DFT results

1. tetragonal Bi2SnAu in P4/nmm, No. 129, Mn_Bi center (5-fold site), 1/16 substitution: WC density of states within about 0.4 eV of the Fermi energy 0.556 states/eV per atom, spin polarization near EF -3.00 %, total spin moment per cell 3.703 μB, highest spin moment of any atom 3.843 μB
2. monoclinic NiTi2ZrSi4 in Pm, No. 6: vdW-DF2 density of states within about 0.4 eV of the Fermi energy 0.608 states/eV per atom
3. hexagonal ZnV4GeC2 in P-6m2, No. 187: r2SCAN+SOC density of states within about 0.4 eV of the Fermi energy 0.631 states/eV per atom
4. rhombohedral Ag4LaMg2Ca in R-3m, No. 166, V_Ag^0 center (14-fold site), 32 atoms per supercell: vdW-DF2 density of states within about 0.4 eV of the Fermi energy 0.601 states/eV per atom
5. tetragonal AgPd14Mn in P4/mmm, No. 123, V_Pd^0 center (site 3 of 5), 32 atoms per supercell: r2SCAN+rVV10 density of states within about 0.4 eV of the Fermi energy 1.152 states/eV per atom, spin polarization near EF -21.42 %, total spin moment per cell 17 μB, highest spin moment of any atom 4.317 μB
6. TaVMoC2 in R3m, neutral Mo-on-V antisite, 35-atom cell: TASK density of states within about 0.4 eV of the Fermi energy 0.552 states/eV per atom
7. monoclinic CuSc2C2 in C2/m, No. 12: DFT (PBEsol) density of states within about 0.4 eV of the Fermi energy 0.492 states/eV per atom
8. Mg3PtGa3Ge2 in P-62m, As substituting for Ge, 16.7% As: hybrid DFT (HSE06) (remark: doubtful) density of states within about 0.4 eV of the Fermi energy 0.130 states/eV per atom
9. rhombohedral Sc2GeTe in R-3m, No. 166, As_Te center, 1/7 substitution: DFT (PBEsol) density of states within about 0.4 eV of the Fermi energy 0.316 states/eV per atom
10. Ru6IrAg in P4/mmm: AM05 density of states within about 0.4 eV of the Fermi energy 1.187 states/eV per atom
11. tetragonal ReKCl5F in I4mm, No. 107: DFT (PBEsol) density of states within about 0.4 eV of the Fermi energy 0.504 states/eV per atom, spin polarization near EF 94.63 %, highest spin moment of any atom 1.405 μB
12. monoclinic Sn8Ge3Si5 in Pm, No. 6, As_Sn center (site 2 of 8), 1/16 substitution: hybrid DFT (HSE06) density of states within about 0.4 eV of the Fermi energy 0.143 states/eV per atom
13. fcc silver, Pt_Ag center, 1/27 substitution: WC (remark: doubtful) density of states within about 0.4 eV of the Fermi energy 0.330 states/eV per atom
14. Pd14PtAu18 in C2/m: DFT (PBEsol) density of states within about 0.4 eV of the Fermi energy 0.795 states/eV per atom
15. MoPd2Au2 in P-3m1, neutral O interstitial, 35-atom cell: TM density of states within about 0.4 eV of the Fermi energy 0.691 states/eV per atom
16. trigonal Pt5S5Se3Te2 in P3m1, No. 156, Bi_Se center (site 1 of 3), 1/9 substitution: optB88-vdW density of states within about 0.4 eV of the Fermi energy 0.323 states/eV per atom
17. phi-In2Ag: DFT (PBEsol) density of states within about 0.4 eV of the Fermi energy 0.378 states/eV per atom
18. monoclinic Co4Ru4Si3Ge in Pm, No. 6: DFT (PBEsol) density of states within about 0.4 eV of the Fermi energy 0.978 states/eV per atom, spin polarization near EF -1.66 %, highest spin moment of any atom 0.113 μB
19. Ir in I4/mmm, Nb substituting for Ir, 1 in 36: TM density of states within about 0.4 eV of the Fermi energy 0.927 states/eV per atom
20. ScPd5Te in P4/mmm, I substituting for Te, 1 in 4: r2SCAN-L density of states within about 0.4 eV of the Fermi energy 0.413 states/eV per atom
21. tetragonal Sn8IrCa2 in P4/mmm, No. 123, Y_Ca center, 1/8 substitution: mBEEF density of states within about 0.4 eV of the Fermi energy 0.373 states/eV per atom
22. orthorhombic Rh5VHf2 in Pbam, No. 55: DFT (PBEsol) density of states within about 0.4 eV of the Fermi energy 0.755 states/eV per atom
23. monoclinic W4NbS10 in Cm, No. 8: rVV10 density of states within about 0.4 eV of the Fermi energy 0.255 states/eV per atom
24. tetragonal Al2Cu2NiIrTi2 in P-4m2, No. 115, Cd_Cu center (site 1 of 2), 1/8 substitution: GAM density of states within about 0.4 eV of the Fermi energy 0.559 states/eV per atom
25. tetragonal MoTa in P4/nmm, No. 129, O_i^0 center, 32 atoms per supercell: DFT (PBEsol) density of states within about 0.4 eV of the Fermi energy 0.640 states/eV per atom
26. orthorhombic Si5C7 in Pmm2, No. 25, Si_C^0 center (site 6 of 7), 48 atoms per supercell: r2SCAN+D3(BJ) density of states within about 0.4 eV of the Fermi energy 0.107 states/eV per atom
27. tetragonal Al2GaHf in I4/mmm, No. 139, Hf_Al^0 center, 36 atoms per supercell: DFT (PBEsol) density of states within about 0.4 eV of the Fermi energy 0.340 states/eV per atom
28. rhombohedral Mn3Cr3Te8 in R-3m, No. 166, Se_Te center (next to 3 Cr and 1 Mn), 1/16 substitution: DFT (r2SCAN) density of states within about 0.4 eV of the Fermi energy 0.225 states/eV per atom, spin polarization near EF 99.68 %, total spin moment per cell 46 μB, highest spin moment of any atom 4.417 μB
29. rhombohedral SnInNi3S2 in R-3m, No. 166, Ge_In center, 1/4 substitution: SCAN+rVV10 density of states within about 0.4 eV of the Fermi energy 0.463 states/eV per atom
30. tetragonal Al2WTi3 in P4/mmm, No. 123, He_i^0 center, 24 atoms per supercell: DFT (PBEsol) density of states within about 0.4 eV of the Fermi energy 0.718 states/eV per atom
31. monoclinic Ga3CuHf3 in C2/m, No. 12: HSE12s density of states within about 0.4 eV of the Fermi energy 0.460 states/eV per atom
32. orthorhombic Al4Ni3Co in Cmmm, No. 65, Zn_Al center, with 12.5% zinc: DFT (PBEsol) density of states within about 0.4 eV of the Fermi energy 0.529 states/eV per atom, spin polarization near EF -0.03 %, total spin moment per cell 0.574 μB, highest spin moment of any atom 0.260 μB